Simulation summary

r2SCAN+rVV10 predicts that NbTcS4 (Pm) has an exfoliation energy (E_exf) of 22.9 meV Å⁻², an E_exf per atom of 68 meV atom⁻¹, an ionisation energy I of the free-standing layer of 6.02 eV and a single-layer electron affinity of 5.11 eV.

r2SCAN+rVV10 gives AlSiSe3 (P-31m) an exfoliation energy (E_exf) of 16.1 meV Å⁻², an E_exf per atom of 55 meV atom⁻¹, an E_exf (lower-energy stacking) of 17.3 meV Å⁻² and an ionisation energy I of the free-standing layer of 6.24 eV.

r2SCAN+rVV10 predicts that Ni5AsTe2 (I4/mmm) has an exfoliation energy (E_exf) of 31.1 meV Å⁻², an E_exf per atom of 54 meV atom⁻¹, a density of states D(E_F) of the free-standing layer of 0.60 per eV per atom, a monolayer WF of 4.28 eV and a layer thickness z_max − z_min from atomic coordinates of 6.53 Å.

r2SCAN+rVV10 predicts that Nb3SBr6Cl (P3m1) has an exfoliation energy (E_exf) of 17.3 meV Å⁻², an E_exf per atom of 68 meV atom⁻¹, a vacuum level difference between the two sides of the monolayer of 0.84 eV, a layer thickness z_max − z_min from atomic coordinates of 3.44 Å and a layer strain upon isolation from the bulk of 0.0 %.

r2SCAN+rVV10 gives NbS3 (P-1) an exfoliation energy (E_exf) of 20.6 meV Å⁻², an E_exf per atom of 44 meV atom⁻¹, an ionisation energy I of the free-standing layer of 5.11 eV and a single-layer electron affinity of 4.47 eV.

r2SCAN+rVV10 predicts that ZrGeSeS3 (Cmc21) has an exfoliation energy (E_exf) of 20.7 meV Å⁻², an E_exf per atom of 65 meV atom⁻¹, an ionisation energy I of the free-standing layer of 5.56 eV and a single-layer electron affinity of 4.37 eV.

r2SCAN+rVV10 predicts that CrTa2SeS5 (Cm) has an exfoliation energy (E_exf) of 21.3 meV Å⁻², an E_exf per atom of 67 meV atom⁻¹, an E_exf (lower-energy stacking) of 21.6 meV Å⁻² and a density of states D(E_F) of the free-standing layer of 0.41 per eV per atom.

r2SCAN+rVV10 gives Ta7Se12 (C2/m) an exfoliation energy (E_exf) of 25.6 meV Å⁻², an E_exf per atom of 41 meV atom⁻¹, an E_exf (lower-energy stacking) of 26.1 meV Å⁻², a density of states D(E_F) of the free-standing layer of 0.39 per eV per atom and a monolayer WF of 5.59 eV.

r2SCAN+rVV10 gives Sn2As2Te5 (P-3m1) an exfoliation energy (E_exf) of 21.2 meV Å⁻², an E_exf per atom of 37 meV atom⁻¹ and an ionisation energy I of the free-standing layer of 4.60 eV.

r2SCAN+rVV10 predicts that Sn3IrS8 (R-3m) has an exfoliation energy (E_exf) of 19.2 meV Å⁻², an E_exf per atom of 74 meV atom⁻¹, an E_exf (lower-energy stacking) of 22.3 meV Å⁻² and a density of states D(E_F) of the free-standing layer of 0.54 per eV per atom.

r2SCAN+rVV10 gives RhSe4 (P21/c) an exfoliation energy (E_exf) of 22.7 meV Å⁻², an E_exf per atom of 75 meV atom⁻¹, an E_exf (lower-energy stacking) of 23.8 meV Å⁻², a density of states D(E_F) of the free-standing layer of 0.43 per eV per atom and a monolayer WF of 5.57 eV.

r2SCAN+rVV10 predicts that ZrGeTe3Se (Cmc21) has an exfoliation energy (E_exf) of 19.9 meV Å⁻², an E_exf per atom of 72 meV atom⁻¹, an ionisation energy I of the free-standing layer of 5.18 eV and a single-layer electron affinity of 4.16 eV.